When MgN2Zr (space group P3m1, trigonal) is calculated with HSE06, the volume is 12.6 Å³ per atom.
We ran r2SCAN on ErTl (space group Pm-3m, cubic) and found that its coherence length without defects in r2SCAN is 3224 nm, its London penetration depth without defects in r2SCAN is 49 nm, its product of λ and the phonons' mean square energy in r2SCAN is 30 meV² and its logarithmic mean energy of the phonons that couple in r2SCAN is 7.0 meV.
We ran r2SCAN on the BaLi2Mg10(131) surface (space group Fmmm, orthorhombic) and found that its work function is 3.24 eV.
When Ga4HgSb4Te (space group R3m, rhombohedral) is calculated with r2SCAN with the gap of HSE06, with independent particles, the film's extinction coefficient k at 248 nm is 2.84 and the film's refractive index n at 248 nm is 1.93.
When TlY2CuSe4 (space group Cmcm) is calculated with HSE06 with independent particles, at long wavelengths, the long-wave birefringence by independent particles on HSE06's bands is 0.041 and the long-wave refractive index by independent particles on HSE06's bands is 2.66.
When the BaLaMgO6Ru(100) surface (space group I-4, tetragonal) is calculated with r2SCAN, the ionization energy is 5.52 eV.
We ran r2SCAN+rVV10 on La3Sn2Zn (space group Cmcm, orthorhombic) and found that its density is 6.51 g/cm³, its energy above competing phases is 65 meV/atom, its cohesive energy is 4.30 eV/atom and its states at Fermi level is 0.54 per eV per atom.
When As2Ga4GeSe (space group I-42m, tetragonal) is calculated with HSE06, the calculated band gap is 1.35 eV.
We ran r2SCAN+rVV10 on Nb3SBr6Cl (space group P3m1) and found that its volume is 24.8 Å³ per atom.
When orthorhombic distrontium germanide is calculated with r2SCAN, the calculated least direct gap is 0.67 eV.
We ran r2SCAN on Ba2CuO4Sc (space group P4/mmm, tetragonal) and found that its volume is 17.0 Å³ per atom.
When CNZr4 (space group I41md, tetragonal) is calculated with phonons alone in r2SCAN, at 300 K, the mean free path of electrons at 300 K in r2SCAN, with any correction for spin-orbit coupling is 4.2 nm and the phonon-limited resistivity at 300 K in r2SCAN, with any correction for spin-orbit coupling is 42.62 μΩ cm.
When BaGeTeO6 (space group P-6c2) is calculated with a photodiode's simulation (drift-diffusion, with HSE06's gap and AMSET on r2SCAN's bands) (remark: for evenly absorbed light, since the calculation absorbs none), the photodiode bandwidth is 0.40 GHz and the saturation current density is 82.7 A/cm².
When ScTi4N5 (space group C2/m) is calculated with r2SCAN, the formation energy is -1.99 eV per atom.
When Sn2Te3 (space group P-3m1, trigonal) is calculated with rev-vdW-DF2, the magnetic moment is 0.00 μB per atom.
We ran r2SCAN on AlN8Ti7 (space group Fm-3m, cubic) and found that its shear modulus is 194 GPa and its Young's modulus is 476 GPa.
We ran r2SCAN on the (110) surface of Y5BS4 (space group I4/m) and found that its surface energy is 0.92 J/m².
When GeRh3Y2 (space group R-3m, rhombohedral) (wavelength: 1240, thickness: 10) is calculated with r2SCAN, the least plasma energy over polarisations is 3.47 eV, the ratio of the second-greatest to the greatest of the three principal plasma energies is 0.61, the reflectance at 1240 nm is 61 %, the plasmonic quality −ε1/ε2 at 1240 nm is 0.00, the lightness L* is 81 and the redness a* is 0.00.
We ran r2SCAN on the LaZn5(11-21) surface (space group P6/mmm, hexagonal) and found that its surface energy is 1.12 J/m².
When BrCa6I2N3 (space group P-3m1, trigonal) is calculated with a fit to the RPA's screening (on r2SCAN's bands), the inverse range of the screening is 1.27 Å⁻¹.
When thorium dodecaboride (ThB12) (space group Fm-3m, cubic) is calculated with the Boltzmann equation for a metal (r2SCAN, scaled by Ziman's formula, with PBEsol's spin-orbit correction), the phonon-limited resistivity at 77 K by Ziman's formula is 0.243 μΩ cm.
We ran r2SCAN+rVV10 on CsMo3Se3 (space group P63/m, hexagonal) and found that its shear modulus is 20 GPa and its Young's modulus is 51 GPa.
We ran r2SCAN+U+rVV10 on MnMoO6Te (space group P21212, orthorhombic) and found that its lowest optical vibration is 53 cm⁻¹.
When InPt7 (space group Fm-3m, cubic) is calculated with r2SCAN, the volume is 15.7 Å³ per atom.